bare β-Ga2O3(010), Si atom (in C6H16NSi; bonded to 2 H and N, and to 2 O of the surface) of reacted SiH3(NiPr2) (split into C6H16NSi (on Ga and O) and H (on Ga)), coverage 0.73 per nm² / HSE06 ΔSCF on r2SCAN+rVV10 geometries (remark: its lab check passed, but had no case like this; the surface is metastable, as it has a lower form; other products may be lower) / core-level Si 2p3/2 binding energy (from the vacuum level of the adsorbate-free surface, calibrated to one measured line) 108.05 eV
α-cristobalite SiO2(101) with surface Si-H at 4.9 per square nanometre, surface Si atom (bonded to 3 O, and to O of the adsorbate; 0.1 Å below the adsorbate-free surface's top heavy atom; one of 2 alike) beside reacted O3 (split into OH (with H from the slab, on Si) and HO2 (with H from the slab, on Si)), surface concentration Γ = 0.61 nm⁻² / HSE06 ΔSCF on r2SCAN+rVV10 geometries (remark: its lab check passed, but had no case like this; other products may be lower) / core-level Si 2p3/2 binding energy (from the vacuum level of the adsorbate-free surface, calibrated to one measured line) 108.29 eV / core-level Si 2p3/2 binding-energy shift (relative to the substrate's own line) -0.06 eV
clean β-Si3N4(0001) slab, surface Si atom (bonded to 3 N, and to N of the adsorbate; 0.2 Å below the adsorbate-free surface's top heavy atom; one of 3 alike) beside intact adsorbed Zr(NEtMe)4, surface concentration Γ = 0.67 nm⁻² / HSE06 ΔSCF on r2SCAN+rVV10 geometries (remark: its lab check passed, but had no case like this; the surface is metastable, as it has a lower form; partly dissociated, with a bond stretched by over 18%) / core-level Si 2p3/2 binding energy (from the vacuum level of the adsorbate-free surface, calibrated to one measured line) 107.11 eV / core-level Si 2p3/2 binding-energy shift (relative to the substrate's own line) 0.29 eV
clean Si(100)-p(2×2) with buckled dimers, surface Si atom (bonded to 3 Si, and to Cl of the adsorbate; 0.5 Å below the adsorbate-free surface's top heavy atom) beside intact adsorbed MoO2Cl2, surface concentration Γ = 0.85 nm⁻² / HSE06 ΔSCF on r2SCAN+rVV10 geometries (remark: its lab check passed, but had no case like this; at best metastable, as a reacted form is lower) / core-level Si 2p3/2 binding energy (from the vacuum level of the adsorbate-free surface, calibrated to one measured line) 105.38 eV / core-level Si 2p3/2 binding-energy shift (relative to the substrate's own line) 1.08 eV